GaN (0001) face bearing H₂O on one in four first-layer Ga atoms and OH on all the others, once it has adsorbed 5.7 HF/nm², 1.05 nm² supercell by r2SCAN+rVV10 (remark: a rebuilt layer, which a real surface needn't reach; from a provisional projection; the polar slab has an unscreened field; the starting surface has a lower form) => pre-modification ⟨ICOHP(N–Ga)⟩ over unbroken backbonds of outward-displaced surface N coordinated by 1 added H -5.72 eV, mean ICOHP of unbroken N–Ga backbonds after surface modification (lifted surface N bound to 1 added H) -5.48 eV